Computed values

Lu6(BO3)4(CO3)2(C2O4) in P21/c by r2SCAN => static k value 9.3
Y2CI2 in R-3m by r²SCAN+rVV10 (remark: without LO-TO splitting) => highest optical phonon frequency at Γ 476 cm⁻¹
tetragonal BeF4Pb in I41/a by DD-r²SCANH with spin-orbit coupling => calculated VBM–CBM gap 8.28 eV
hexagonal HgS2Ta in P-6m2 by r2SCAN => ρ 8.45 g/cm³, cohesive energy 4.48 eV atom⁻¹, electronic density of states at the Fermi level N(E_F) 0.604 per eV per atom
hexagonal BaHO13P3Pb4 in P63 by HSE06 => calculated E_g^dir 5.27 eV, calculated electronic band gap E_g with SOC included 4.74 eV
fcc H2Y by PBEsol => ρ(300 K) for 8 nm × 8 nm wire 23.2 μΩ cm, ρ_ph(300 K) × density 55.1 μΩ cm g/cm³
SrCuBiTe in P4/nmm by PBE => calculated VBM–CBM gap 0.00 eV
TlPbLaCl6 in P-6 by r²SCAN+rVV10 => minimum optical phonon frequency at q = 0 14 cm⁻¹, highest phonon frequency at Γ with the non-analytical term correction 253 cm⁻¹, mean polar phonon frequency 18 cm⁻¹